When Mn3Ag2GaO8 (P2/c) is calculated with r2SCAN, the maximum atom-resolved spin moment is 3.890 μ_B.